Simulation summary

ωB97X run on Sr2Bi2O2Te3 in C2/m finished: theoretical band gap = 5.6 eV
PBEsol run on CaZnOS(11-20) in P6_3mc, 5.6 Å film finished: EA = 2.5 eV
HSE06 run on Na3GaI4(100) in I4/mmm, 6.4 Å film finished: ionization potential (IP) = 5.5 eV
r2SCAN run on epsilon-Ti2N in P42/mnm finished: electronic density of states near the Fermi level (within about 0.2 eV) = 0.454 states/eV per atom
SevenNet-0 (machine-learned potential) run on GeSi4C4Sn in I-4, neutral Si-on-Sn antisite, 40-atom cell, from the pure elements finished: E_form = -1.1 eV
r2SCAN run on LaSc3Zn4 in P4/mmm, neutral La interstitial, 32-atom cell, from the pure elements finished: E_form = 3.3 eV
r2SCAN run on Sn3Ge7Si2 in C2 finished: cell parameter a = 5.843 Å, cell parameter along the b axis = 17.64 Å, lattice parameter c = 5.842 Å
HSE06 run on Co3Si2 in P-3m1, Sb-for-Si substitution, 1 in 12 finished: substitution energy E_sub = 2.4 eV
PBEsol run on CdSnZn2Te4 in C2/m, (100) surface, 13.7 Å film finished: specific surface energy = 0.3 J m-2
GAM run on LaIr2SnGe in P4/nmm finished: electronic density of states near the Fermi level (within about 0.4 eV) = 0.676 states/eV per atom
PET-OMAD-S (machine-learned potential) run on Ti2TaIr in P4/mmm finished: ΔEf = -0.5 eV per atom
r2SCAN run on TaNbNi2Si2 in Pmn21 finished: mean atomic volume = 13 Å^3/atom
PBEsol run on HfCrAuSi2 in I-4m2 finished: electronic density of states near the Fermi level (within about 0.4 eV) = 0.713 states/eV per atom, spin polarization P close to the Fermi level = -19.38 %, maximum spin magnetic moment on a single atom = 1.489 μ_B
HSE06 run on monteponite (CdO), Er-for-Cd substitution, 1 in 16 finished: M_tot per cell = 2.963 μ_B, maximum spin magnetic moment on a single atom = 2.911 μ_B
PBEsol run on Cs2RbI3(100) in Immm, 10.6 Å film finished: theoretical band gap = 3.5 eV
PBEsol run on MnNi5 in Cmmm, (010) surface, 15.7 Å film finished: work function φ = 4.9 eV
PBEsol run on Ta5Mo2 in C2/m finished: ΘD (elastic) = 296.1 K
PBEsol run on SiO2 in P6_322, Re-for-Si substitution, 1 in 12 (remark: doubtful: the cell's symmetry or starting geometry may have kept it from a lower structure) finished: substitution energy E_sub = 8.3 eV
r2SCAN run on ordered TlBr0.8I0.2(110) in I4/mmm, 10.0 Å film finished: ionization potential (IP) = 5.4 eV
r2SCAN run on SrRuO3 in R-3m finished: volumetric mass density = 6.142 g/cc, average nearest-neighbor distance = 2.138 Å, cell parameter a = 5.573 Å, lattice parameter c = 21.41 Å, average distance between Sr and its 12 nearest neighbours = 2.839 Å; vs measured: SrRuO3 (orthorhombic, Pnma): density 6.484 g/cm³
r2SCAN run on MnGaB(110) in Cmmm, 8.3 Å film finished: electronic density of states near the Fermi level (within about 0.2 eV) = 0.349 states/eV per atom, spin polarization P close to the Fermi level = 3.82 %, maximum spin magnetic moment on a single atom = 2.879 μ_B
r2SCAN+D3(BJ) run on ordered BeCl1.5I0.5 in Cm, Cu-for-Be substitution, 1 in 12 finished: substitution energy E_sub = 2.9 eV
r2SCAN run on Fr5AuBr4(100) in I4/mmm, 5.2 Å film finished: EA = 1.2 eV
r2SCAN run on ErCuSi in P6_3/mmc, neutral antisite Si on the Cu sublattice, 24-atom cell (remark: doubtful: the cells may be in different spin or electronic states, so their differences needn't come from the stated change) finished: electronic density of states near the Fermi level (within about 0.4 eV) = 1.131 states/eV per atom, spin polarization P close to the Fermi level = -63.96 %, M_tot per cell = 23.87 μ_B, maximum spin magnetic moment on a single atom = 2.889 μ_B